trigonal Ba3SrFe2Se9 (P3m1), 1.5 GPa
functional: WC
remark: not the ground state
calculated VBM–CBM gap: 0.00 eV

tetragonal SbSeO (I4/mmm)
functional: HSE06
remark: doubtful: it includes the strain energy of another functional's geometry
ΔHf: -0.61 eV per atom

cubic VGa4 (Im-3m), at the lattice parameters of MnGa4
functional: PBEsol
net magnetic moment μ: 0.11 Bohr magnetons per atom

monoclinic Sn2GeZnO4 (Pm)
functional: rVV10
reciprocal of the direction-averaged inverse hole effective mass: 0.621 mₑ

monoclinic AgSeO3 (P21/m)
functional: SevenNet-0 (machine-learned potential)
softest optical mode frequency at q = 0 (negative if unstable): -160.1 cm^-1

La2AlTe (R-3m)
functional: r2SCAN
crystal density: 5.316 g/cm^3
⟨dNN⟩: 3.236 Å
cell parameter a: 4.372 Å
lattice constant c: 24.48 Å
average distance from the Al site to its 6 nearest neighbors: 3.226 Å

rhombohedral Ti3PtS8 (R-3m), +3% (0001) biaxial strain
functional: r2SCAN+D3(BJ)
cell volume per atom: 20.3 Å^3/atom

Au4Li4Ge (I4/mmm)
functional: LDA
cell volume per atom: 15.5 Å^3/atom

cubic MoFe3 (Pm-3m)
functional: PBEsol
bulk modulus K: 282 GPa

rhombohedral MoBiF6 (R-3)
functional: WC
net magnetic moment μ: 0.38 Bohr magnetons per atom

monoclinic InAlPSb (P21/m), -2% (001) biaxial strain
functional: r2SCAN
longest Al–neighbour distance in the first coordination sphere: 2.497 Å
lattice strain Δd/d0 of the (001) planes: 1.343 %

orthorhombic HRhS2 (Pmn21), -1.6% (010) biaxial strain
functional: HSE06+D3
calculated minimum direct energy gap: 1.770 eV
strain energy per atom: 4.812 meV per atom
⟨σ∥⟩ (tension positive): -3.292 GPa

tetragonal C4H12F2CuN20 (P4nc)
functional: rVV10
bulk modulus K: 31 GPa

monoclinic C12H10Se2 (P21/c)
functional: HISS
calculated minimum direct energy gap: 3.305 eV

Hg4CdS3Se2 (R3m)
functional: HSE06
calculated VBM–CBM gap: 0.00 eV

monoclinic La4SnSbTe2 (P2/m)
functional: MACE-MPA-0 (machine-learned potential)
cell volume per atom: 35.1 Å^3/atom